{"compound": "ordered ZnS0.4Te0.6", "space_group": "Imm2", "method": "MS1", "mean electron mass [electron masses]": 0.12}
{"compound": "Mg2CdZn2S5", "space_group": "R3m", "method": "r²SCAN", "lattice constant a [Å]": 3.952, "lattice constant c [Å]": 48.62, "density [g/cm³]": 3.425, "mean distance to the nearest neighbour [Å]": 2.395}
{"compound": "Ba2SrCaSe4", "space_group": "P2/m", "method": "PET-MAD-S 1.6+D3(BJ) (machine-learned potential)", "shear modulus (Hill average) [GPa]": 28.81, "Young's modulus (Hill average) [GPa]": 71.25, "Poisson's ratio (Hill average)": 0.237, "longitudinal speed of sound in a polycrystal [km/s]": 4.218, "transverse speed of sound in a polycrystal [km/s]": 2.477, "elastic Debye temperature [K]": 258.2}
{"compound": "ordered In0.25Ga0.75As", "space_group": "Pmm2", "method": "HSE", "computed band gap [eV]": 0.89, "experiment": "In0.25Ga0.75As (alloy, F-43m): band gap 1.18 eV (film, strained on GaAs, optical measurement)"}
{"compound": "Ag3Y6Al2In", "space_group": "Immm", "system": "using the Mg3Y6Al2In cell parameters", "method": "r²SCAN", "mean distance to the nearest neighbour [Å]": 3.180, "mean distance from the Ag site to its 8 nearest neighbours [Å]": 3.212}
{"compound": "Cu2ZnGeS3Te", "space_group": "Cm", "method": "r²SCAN", "volume [Å³ per atom]": 20.5}
{"compound": "Be2Zn3S4Se", "space_group": "I-4m2", "method": "GW (G0W0 from r2SCAN)", "computed band gap [eV]": 4.21}
{"compound": "tetraarsenic triselenide (As4Se3)", "space_group": "R-3m", "system": "+0.75% [1-100] uniaxial strain", "method": "LDA", "computed band gap [eV]": 0.00}
{"compound": "LaPtAu2", "space_group": "I4/mmm", "method": "LDA", "volume [Å³ per atom]": 19.6}
{"compound": "Al4BSb5", "space_group": "Imm2", "method": "GGA-PBEsol", "bulk modulus [GPa]": 59}
{"compound": "AgAuAl2O4", "space_group": "P-6m2", "system": "5 GPa", "method": "sX-LDA", "computed smallest direct gap [eV]": 3.369}
{"compound": "strontium fluorotitanate (SrTiF6)", "space_group": "R-3m", "method": "HSE", "computed band gap [eV]": 6.56}
{"compound": "half-Heusler MgPtSb", "space_group": "F-43m", "method": "GGA-PBEsol", "remark": "without LO-TO splitting", "top optical phonon [cm⁻¹]": 241}
{"compound": "MnCo2Al", "space_group": "Fm-3m", "system": "+1.6% biaxial strain in the (001) plane, other dimensions held", "method": "r²SCAN", "mean distance to the nearest neighbour [Å]": 2.478, "shortest distance from Al to its first shell of neighbours [Å]": 2.478, "longest distance from Al to its first shell of neighbours [Å]": 2.478}
{"compound": "SrRhO6I", "space_group": "P312", "method": "DD-RSH-CAM", "computed smallest direct gap [eV]": 5.308}
{"compound": "ZnPtAs", "space_group": "F-43m", "system": "using the MgPtAs cell parameters", "method": "PET-OMat-S (machine-learned potential)", "remark": "without LO-TO splitting", "top optical phonon [cm⁻¹]": 131}
{"compound": "In2BiSbS2", "space_group": "Cm", "system": "-3% [010] uniaxial strain", "method": "vdW-DF3-opt1", "volume [Å³ per atom]": 28.6}
{"compound": "TiZr2S3Se3", "space_group": "P3m1", "method": "LAK", "computed band gap [eV]": 0.64}
{"compound": "ordered In0.5Al0.5N", "space_group": "R3m", "system": "+0.8% (10-10) biaxial strain", "method": "PBEsol+D3", "volume [Å³ per atom]": 13.0}
{"compound": "Rb2MgGeO4", "space_group": "I-4", "method": "LDA", "energy of formation [eV per atom]": -2.30}
{"compound": "BaCu2Si", "space_group": "P6_3/mmc", "method": "r2SCAN+SOC", "density of states within about 0.2 eV of the Fermi level [states/eV per atom]": 0.382}
{"compound": "Rh2PdSb", "space_group": "I4/mmm", "method": "OFR2", "density of states within about 0.2 eV of the Fermi level [states/eV per atom]": 1.004, "mean Fermi velocity [10⁵ m/s]": 3.108}
{"compound": "Na3InP2", "space_group": "Ibam", "method": "HLE17", "mean electron mass [electron masses]": 0.20}
{"compound": "3R-niobium(IV) selenide", "system": "-1.5% axial strain along [11-20] at fixed cross-section", "method": "HSE12s", "density of states within about 0.2 eV of the Fermi level [states/eV per atom]": 0.750, "mean Fermi velocity [10⁵ m/s]": 2.840}